| Compound | Symmetry | measured | Theory | Bulk elastic modulus [GPa] |
|---|---|---|---|---|
| wurtzite InAs | P63mc | InAs (F-43m): bulk modulus = 61 GPa | r²SCAN+rVV10 | 60 |
| orthorhombic LuMnSn2 | Pbam | - | r2SCAN | 70 |